amorphous Si$_{3}$N$_{4}$, surface groups: 4.3 NH$_{2}$/nm² + 4.3 NH/nm², reaction WF6 → WF5* + F* at a full inhibitor layer of acetylacetone (enol) (bound by Hacac + NH2* → C5H7O2* + NH3; 3.4 per nm²), cell footprint 1.16 nm², gas pressure set to 10 Pa; transition-state theory on r²SCAN+rVV10 (remark: not checked against measurements; from a constrained structure, not a true saddle; its edge-sharing tetrahedra may be unusually reactive; one patch of a glass that a learned potential made; the product can fall back, so it assumes a further step that takes 1 s; the slab has a lower form; with estimated vibrations); log10 of the net turnover frequency in s⁻¹ at 250 °C, neglecting competing reactions -14.4; log10 of the net turnover frequency in s⁻¹ at 400 °C, neglecting competing reactions -13.9; log10 of the net turnover frequency in s⁻¹ at 550 °C, neglecting competing reactions -13.6
amorphous SiO$_{2}$ with 4.1 OH/nm², reaction [C4H9O3P]H* + HfCl4 → [C4H9O3P]HfCl3* + HCl at a full inhibitor layer of butylphosphonic acid (bound by BuPO3H2 + OH* → PC4H10O3* + H2O; 3.4 per nm²), cell footprint 1.45 nm², gas pressure set to 10 Pa; transition-state theory on HSE06-D3(BJ)//r²SCAN+rVV10 (remark: not checked against measurements; a chelated product may be lower; an unconfirmed saddle; one patch of a glass that a learned potential made; the separated products may be too high; the slab has a lower form; with estimated vibrations); log10 of the net turnover frequency in s⁻¹ at 150 °C, neglecting competing reactions 1.7; log10 of the net turnover frequency in s⁻¹ at 250 °C, neglecting competing reactions 3.7; log10 of the net turnover frequency in s⁻¹ at 350 °C, neglecting competing reactions 4.1
clean (110) surface of tungsten, reaction [C2H3O2]* + HfCl4 → Cl* + [C2H3O2]HfCl3* at a full inhibitor layer of acetic acid (bound by AcOH → C2H3O2* + ½ H2; 7.4 per nm²), less one molecule per cell,, cell footprint 1.48 nm², gas pressure set to 10 Pa; transition-state theory on rev-vdW-DF2//r²SCAN+rVV10 (remark: not checked against measurements; the product can fall back, so it assumes a further step that takes 1 s; with estimated vibrations); log10 of the net turnover frequency in s⁻¹ at 150 °C, neglecting competing reactions -24.1; log10 of the net turnover frequency in s⁻¹ at 250 °C, neglecting competing reactions -22.2; log10 of the net turnover frequency in s⁻¹ at 350 °C, neglecting competing reactions -20.8
amorphous Al2O3 with 7.2 OH per nm², reaction PhPO3H2 → C6H6O3P* + H* (by O-H scission; PhPO3H2 = phenylphosphonic acid), 1.11 nm² cell, gas at 10 Pa; transition-state theory on optB88-vdW//r²SCAN+rVV10 (remark: r2SCAN+rVV10 missed its lab check on sticking probabilities; a lower path may exist; includes a surface proton's move; one patch of a glass that a learned potential made; other bonds change too; the product can fall back, so it assumes a further step that takes 1 s; the slab has a lower form; with estimated vibrations); log10 of the net turnover frequency in s⁻¹ at 150 °C, neglecting competing reactions 0.8; log10 of the net turnover frequency in s⁻¹ at 250 °C, neglecting competing reactions 0.9; log10 of the net turnover frequency in s⁻¹ at 350 °C, neglecting competing reactions 0.9; log10 of the net turnover frequency in s⁻¹ at 450 °C, neglecting competing reactions 0.9
clean (111) surface of copper, reaction Ru(EtCp)2 → Ru(EtCp)* + EtCp* (Ru(EtCp)2 = bis(ethylcyclopentadienyl)ruthenium) at a full inhibitor layer of benzotriazole (bound by benzotriazole → C6H4N3* + ½ H2; 4.7 per nm²), cell footprint 1.48 nm², gas pressure set to 10 Pa; transition-state theory on rev-vdW-DF2//r²SCAN+rVV10 (remark: not checked against measurements; a surface atom is drawn up, over an unknown barrier; from a constrained structure, not a true saddle; the final products' energy is unknown; with estimated vibrations); log10 of the net turnover frequency in s⁻¹ at 150 °C, neglecting competing reactions -45.4; log10 of the net turnover frequency in s⁻¹ at 250 °C, neglecting competing reactions -36.8; log10 of the net turnover frequency in s⁻¹ at 350 °C, neglecting competing reactions -31.0
clean (0001) surface of ruthenium, reaction NiCp2 → Ni(C5H5)* + C5H5* (NiCp2 = bis(cyclopentadienyl)nickel), cell footprint 1.01 nm², gas pressure set to 10 Pa; transition-state theory on r²SCAN+rVV10 (remark: this method missed its lab check on sticking probabilities; a higher saddle may lie on the way; crowded by its periodic images; the adsorbed molecule has a nearly broken bond; the product can fall back, so it assumes a further step that takes 1 s; with estimated vibrations); log10 of the net turnover frequency in s⁻¹ at 150 °C, neglecting competing reactions 2.6; log10 of the net turnover frequency in s⁻¹ at 250 °C, neglecting competing reactions 1.9; log10 of the net turnover frequency in s⁻¹ at 350 °C, neglecting competing reactions 1.4; log10 of the net turnover frequency in s⁻¹ at 450 °C, neglecting competing reactions 1.1
bare TiN(100), reaction Ru(chd)(CO)3 → RuC9H8O3* (in which its C bonds to the surface's N; Ru(chd)(CO)3 = tricarbonyl(1,3-cyclohexadiene)ruthenium), 1.16 nm² cell, gas at 10 Pa; transition-state theory on rev-vdW-DF2//r²SCAN+rVV10 (remark: this method missed its lab check on sticking probabilities; a structure isn't fully relaxed; the product can fall back, so it assumes a further step that takes 1 s; with estimated vibrations); log10 of the net turnover frequency in s⁻¹ at 150 °C, neglecting competing reactions -2.6; log10 of the net turnover frequency in s⁻¹ at 250 °C, neglecting competing reactions -5.1; log10 of the net turnover frequency in s⁻¹ at 350 °C, neglecting competing reactions -6.7; log10 of the net turnover frequency in s⁻¹ at 450 °C, neglecting competing reactions -7.8
amorphous HfO$_{2}$ with 6.7 OH/nm², reaction [C4H9S]* + Hf(MeCp)2Me2 → Me* + [C4H9S]Hf(MeCp)2Me (Hf(MeCp)2Me2 = dimethylbis(methylcyclopentadienyl)hafnium) at a full inhibitor layer of butanethiol (bound by BuSH + OH* → C4H9S* + H2O; 3.3 per nm²), less one molecule per cell,, cell footprint 1.19 nm², gas pressure set to 10 Pa; transition-state theory on optB88-vdW//r²SCAN+rVV10 (remark: not checked against measurements; one patch of a glass that a learned potential made; with estimated vibrations); log10 of the net turnover frequency in s⁻¹ at 150 °C, neglecting competing reactions -14.6; log10 of the net turnover frequency in s⁻¹ at 250 °C, neglecting competing reactions -11.0; log10 of the net turnover frequency in s⁻¹ at 350 °C, neglecting competing reactions -8.5